Calculations on the dissociation of adsorbed BHI into adsorbed BH and I on Mo(321) with RPBE//rev-vdW-DF2 yield an activation barrier from the adsorbed reactant of 0.01 eV.

Calculations on loss of H from the side group of cyclo[C(C(CH)(CH3))CHCHC(CH3)CHCH]* to the surface, giving cyclo[C(C(C)(CH3))CHCHC(CH3)CHCH]* + H*, on Ru(0001) with RPBE//rev-vdW-DF2 yield an activation barrier from the adsorbed reactant of 0.37 eV.